Calculated properties

Calculations on the reactant complex of the gas-phase oxidative addition Ru(CH3)Cp(CO) + CH3CH2I → Ru(C2H5)(CH3)CpI(CO) (calculated as a singlet) with ωB97X-D3(BJ) yield an entropy with respect to the infinitely separated reactants (298 K, 1 bar) of -181.2 J/(mol K) and a q_Hirshfeld (first reactant fragment) of -0.20 e.
Calculations on the product complex of the gas-phase protolysis Hf(N(CH3)2)3Cp + HCOOH → Hf(N(CH3)2)2(HCOO)Cp + HN(CH3)2 (calculated as a singlet) with ωB97X-D3(BJ) yield an entropy with respect to the infinitely separated reactants (298 K, 1 bar) of -203.7 J/(mol K) and a q_Hirshfeld (first reactant fragment) of 0.14 e.
With ωB97X-D3(BJ), we obtain for the reactant complex (RC) for the ligand-exchange reaction MoI4 + SiH2Cl2 → MoHI3 + SiHCl2I in the gas phase (triplet spin state) an entropy with respect to the infinitely separated reactants (298 K, 1 bar) of -136.7 J/(mol K), a q_Hirshfeld (first reactant fragment) of 0.02 e and a sum of atomic spin populations over the first reactant of 2.00.
With ωB97X-D3(BJ), we obtain for the product complex of the gas-phase abstraction Pt(MeCp)(CH3)3 + O → Pt(MeCp)(CH2)(CH3)2 + OH (triplet spin state) an entropy with respect to the infinitely separated reactants (298 K, 1 bar) of -107.8 J/(mol K), a q_Hirshfeld (first reactant fragment) of 0.20 e and a sum of atomic spin populations over the first reactant of 1.02.
Calculations on the product complex of the gas-phase ligand exchange W((CH3)3CN)2(N(CH3)2)2 + AlH3 → WH((CH3)3CN)2(N(CH3)2) + AlH2(N(CH3)2) (singlet) with ωB97X-D3(BJ) yield an entropy with respect to the infinitely separated reactants (298 K, 1 bar) of -197.6 J/(mol K), a N–Al distance for the extra bond between the two reactants of 1.93 angstrom, a MBO(N–Al) for the additional bond between reactants 1 and 2 of 0.65 and a q_Hirshfeld (first reactant fragment) of 0.14 e.
With ωB97X-D3(BJ), we obtain for the pre-reaction complex of the gas-phase protolysis GaF3 + (CH3)3CNH2 → Ga((CH3)3CNH)F2 + HF (calculated as a singlet) an entropy with respect to the infinitely separated reactants (298 K, 1 bar) of -157.6 J/(mol K) and a q_Hirshfeld (first reactant fragment) of -0.39 e.
Calculations on the reactant complex of the gas-phase ligand exchange WBr5 + SiH2I2 → WBr4I + SiH2BrI (doublet) with ωB97X-D3(BJ) yield an entropy with respect to the infinitely separated reactants (298 K, 1 bar) of -174.8 J/(mol K), a q_Hirshfeld (first reactant fragment) of -0.18 e and a sum of atomic spin populations over the first reactant of 1.00.
With ωB97X-D3(BJ), we obtain for an intermediate of the gas-phase silylation Pt(CH3)2(cod) + SiHCl3 → Pt(SiCl3)(CH3)(cod) + CH4 (singlet, whose only reacting bonds are the old Pt-C and the new Pt-Si; cod: 1,5-cyclooctadiene) an entropy with respect to the infinitely separated reactants (298 K, 1 bar) of -190.3 J/(mol K), a Pt–H distance for the extra bond between the two reactants of 1.61 angstrom, a MBO(Pt–H) for the additional bond between reactants 1 and 2 of 0.72 and a q_Hirshfeld (first reactant fragment) of 0.23 e.
Calculations on the reactant complex (RC) for the ligand-exchange reaction Rh(CH2CHCH2)(CO)2 + In(CH3)3 → Rh(CH3)(CO)2 + In(CH2CHCH2)(CH3)2 in the gas phase (calculated as a singlet) with ωB97X-D3(BJ) yield an entropy with respect to the infinitely separated reactants (298 K, 1 bar) of -193.1 J/(mol K), a Rh–In distance for the extra bond between the two reactants of 2.84 angstrom, a MBO(Rh–In) for the additional bond between reactants 1 and 2 of 0.12 and a q_Hirshfeld (first reactant fragment) of 0.26 e.
Calculations on the reactant complex of the gas-phase oxidative addition Rh(acetylacetonate)(CO) + HF → RhH(acetylacetonate)F(CO) (singlet; acac: acetylacetonate) with ωB97X-D3(BJ) yield an entropy with respect to the infinitely separated reactants (298 K, 1 bar) of -137.2 J/(mol K) and a q_Hirshfeld (first reactant fragment) of -0.06 e.
Calculations on the product complex of the gas-phase protolysis RhCp(CO)2 + HBr → RhBr(CO)2 + CpH (calculated as a singlet) with ωB97X-D3(BJ) yield an entropy with respect to the infinitely separated reactants (298 K, 1 bar) of -139.9 J/(mol K) and a q_Hirshfeld (first reactant fragment) of 0.27 e.
Calculations on the reactant complex of the gas-phase ligand exchange RhCl(CO)2 + Ga(CH3)3 → Rh(CH3)(CO)2 + Ga(CH3)2Cl (singlet) with ωB97X-D3(BJ) yield an entropy with respect to the infinitely separated reactants (298 K, 1 bar) of -183.9 J/(mol K), a Rh–Ga distance for the extra bond between the two reactants of 2.44 angstrom, a MBO(Rh–Ga) for the additional bond between reactants 1 and 2 of 0.51 and a q_Hirshfeld (first reactant fragment) of -0.05 e.
Calculations on a ligand-exchange intermediate for PtF6(g) + BCl3(g) → PtClF5(g) + BCl2F(g) (triplet, whose only reacting bonds are the old Pt-F and the new B-F) with ωB97X-D3(BJ) yield an entropy with respect to the infinitely separated reactants (298 K, 1 bar) of -124.2 J/(mol K), a F–B distance for the extra bond between the two reactants of 1.57 angstrom, a MBO(F–B) for the additional bond between reactants 1 and 2 of 0.68, a q_Hirshfeld (first reactant fragment) of 0.05 e and a sum of atomic spin populations over the first reactant of 1.00.